| compound | space group | theory | remark | formation enthalpy [eV atom⁻¹] | experiment |
|---|---|---|---|---|---|
| InB3P4 | Cm, no. 8 | DFT (PBEsol) | - | -0.07 | - |
| Ta4AlGa3B4 | Cm, no. 8 | r2SCAN meta-GGA | - | -0.46 | - |
| K2YScTe4 | P2/m, no. 10 | DFT (PBEsol) | - | -1.31 | - |
| AuSn | P21/m, no. 11 | AM05 | doubtful: it includes the strain energy of another functional's geometry | -0.16 | AuSn (hexagonal, P63/mmc): formation enthalpy = -30.5 kJ/mol (298 K) |